HSE06 on r²SCAN geometries predicts that an O atom (neighbours Ga at 1.84 Å (which has 3 O), Ga at 1.91 Å (5 O), Ga at 1.92 Å (4 O); 2.51 Å from the defect) at an O vacancy (charge +1; the missing O was bonded to 3 Ga; nearest metals Ga at 1.7 Å, Ga at 1.9 Å, Ga at 2.1 Å, Ga at 3.0 Å and Ga at 3.5 Å) in Ga$_2$O$_3$ (amorphous) (remark: not checked against measurements; a learned potential made the glass; this form is never the stable one in HSE06) has an isotropic hyperfine interaction constant of the ¹⁷O nucleus of -60.7 MHz, a smallest-magnitude principal component of the oxygen-17 hyperfine interaction of -51.2 MHz, a principal ¹⁷O hyperfine coupling constant of intermediate magnitude of -51.7 MHz and a ¹⁷O HFC tensor principal value of greatest magnitude of -79.2 MHz.
HSE06 on r²SCAN geometries gives an O atom (neighbours Ga at 1.87 Å (which has 5 O), Zn at 2.03 Å (4 O), In at 2.13 Å (5 O); 3.3 Å from the defect) at an O vacancy (charge +1; the missing O was bonded to 3 In and 1 Zn; nearest metals In at 2.1 Å, In at 2.3 Å, In at 2.4 Å, Zn at 2.4 Å and Zn at 3.0 Å) in InGaZnO$_4$ (amorphous) (remark: not checked against measurements; a learned potential made the glass; it may ionize in a larger cell; this form is never the stable one in HSE06) an isotropic hyperfine interaction constant of the ¹⁷O nucleus of -42.8 MHz, a smallest-magnitude principal component of the oxygen-17 hyperfine interaction of -31.3 MHz, a principal ¹⁷O hyperfine coupling constant of intermediate magnitude of -31.4 MHz and a ¹⁷O HFC tensor principal value of greatest magnitude of -65.7 MHz.
r2SCAN predicts that an O atom (neighbours Zn at 1.89 Å (which has 3 O), Zn at 1.95 Å (4 O), Zn at 1.99 Å (4 O), Zn at 2.19 Å (4 O); 2.89 Å from the defect) at an O vacancy holding one H (charge 0; as H on metal; the missing O was bonded to 4 Zn; nearest metals Zn at 1.5 Å, Zn at 2.3 Å, Zn at 2.9 Å, Zn at 3.1 Å and Zn at 3.2 Å) in In-Ga-Zn oxide (amorphous, 1:1:4 metal atomic ratio) (remark: not checked against measurements; a learned potential made the glass; it may ionize in a larger cell; this form is never the stable one in HSE06) has an isotropic hyperfine interaction constant of the ¹⁷O nucleus of -46.3 MHz, a smallest-magnitude principal component of the oxygen-17 hyperfine interaction of -38.0 MHz, a principal ¹⁷O hyperfine coupling constant of intermediate magnitude of -38.7 MHz and a ¹⁷O HFC tensor principal value of greatest magnitude of -62.1 MHz.
LAK on r²SCAN geometries predicts that an O atom (neighbours Ga at 1.89 Å (which has 4 O), Ga at 1.94 Å (4 O), In at 2.18 Å (5 O), Zn at 2.28 Å (4 O); 2.11 Å from the defect) at an O vacancy (charge +1; the missing O was bonded to 1 In, 1 Ga and 1 Zn; nearest metals Zn at 1.7 Å, Ga at 1.9 Å, In at 2.6 Å, Ga at 3.0 Å and Ga at 3.0 Å) in amorphous In-Ga-Zn oxide (In:Ga:Zn = 1:3:2) (remark: not checked against measurements; a learned potential made the glass; this form is never the stable one in HSE06) has an isotropic hyperfine interaction constant of the ¹⁷O nucleus of -74.7 MHz, a smallest-magnitude principal component of the oxygen-17 hyperfine interaction of -66.6 MHz, a principal ¹⁷O hyperfine coupling constant of intermediate magnitude of -67.1 MHz and a ¹⁷O HFC tensor principal value of greatest magnitude of -90.3 MHz.
HSE06 on r²SCAN geometries gives an O atom (neighbours Ga at 1.85 Å (which has 3 O), Ga at 1.86 Å (4 O), Zn at 1.97 Å (4 O); 3.17 Å from the defect) at an O vacancy (charge +1; the missing O was bonded to 1 Ga and 2 Zn; nearest metals Ga at 1.9 Å, Zn at 2.1 Å, Zn at 2.5 Å, Zn at 3.2 Å and Ga at 3.3 Å) in In-Ga-Zn oxide (amorphous, 1:1:2 metal atomic ratio) (remark: not checked against measurements; a learned potential made the glass; this form is never the stable one in HSE06) an isotropic hyperfine interaction constant of the ¹⁷O nucleus of -46.5 MHz, a smallest-magnitude principal component of the oxygen-17 hyperfine interaction of -35.1 MHz, a principal ¹⁷O hyperfine coupling constant of intermediate magnitude of -35.8 MHz and a ¹⁷O HFC tensor principal value of greatest magnitude of -68.7 MHz.
HSE06 on r²SCAN geometries predicts that an O atom (neighbours Ga at 1.94 Å (which has 3 O), Ga at 1.97 Å (5 O), In at 2.22 Å (6 O), In at 2.34 Å (5 O); 2.84 Å from the defect) at an O vacancy (charge +1; the missing O was bonded to 1 In and 2 Ga; nearest metals Ga at 1.5 Å, Ga at 2.5 Å, In at 2.6 Å, In at 3.4 Å and Ga at 3.6 Å) in amorphous In-Ga oxide (In:Ga = 1:5) (remark: not checked against measurements; a learned potential made the glass; this form is never the stable one in HSE06) has an isotropic hyperfine interaction constant of the ¹⁷O nucleus of -78.6 MHz, a smallest-magnitude principal component of the oxygen-17 hyperfine interaction of -69.6 MHz, a principal ¹⁷O hyperfine coupling constant of intermediate magnitude of -70.0 MHz and a ¹⁷O HFC tensor principal value of greatest magnitude of -96.3 MHz.
LAK on r²SCAN geometries predicts that an O atom (neighbours Zn at 1.97 Å (which has 4 O), Zn at 2.00 Å (4 O), Zn at 2.02 Å (5 O), In at 2.09 Å (4 O); 3.1 Å from the defect) at an O vacancy (charge +1; the missing O was bonded to 2 In and 2 Zn; nearest metals In at 2.0 Å, Zn at 2.1 Å, In at 2.2 Å, Zn at 2.9 Å and Zn at 3.5 Å) in a-In-Zn-O (cation ratio In:Zn = 1:2) (remark: not checked against measurements; a learned potential made the glass; it may ionize in a larger cell; this form is never the stable one in HSE06) has an isotropic hyperfine interaction constant of the ¹⁷O nucleus of -42.2 MHz, a smallest-magnitude principal component of the oxygen-17 hyperfine interaction of -35.2 MHz, a principal ¹⁷O hyperfine coupling constant of intermediate magnitude of -35.4 MHz and a ¹⁷O HFC tensor principal value of greatest magnitude of -56.0 MHz.
HSE06 on r²SCAN geometries gives an O atom (neighbours Ga at 1.86 Å (which has 3 O), Zn at 1.92 Å (4 O), Zn at 2.01 Å (5 O), Zn at 2.07 Å (4 O); 2.94 Å from the defect) at an O vacancy (charge +1; the missing O was bonded to 1 Ga and 2 Zn; nearest metals Ga at 1.9 Å, Zn at 2.2 Å, Zn at 2.3 Å, Zn at 3.3 Å and Zn at 3.4 Å) in a-Ga-Zn-O (cation ratio Ga:Zn = 1:2) (remark: not checked against measurements; a learned potential made the glass; this form is never the stable one in HSE06) an isotropic hyperfine interaction constant of the ¹⁷O nucleus of -55.3 MHz, a smallest-magnitude principal component of the oxygen-17 hyperfine interaction of -46.3 MHz, a principal ¹⁷O hyperfine coupling constant of intermediate magnitude of -46.8 MHz and a ¹⁷O HFC tensor principal value of greatest magnitude of -72.9 MHz.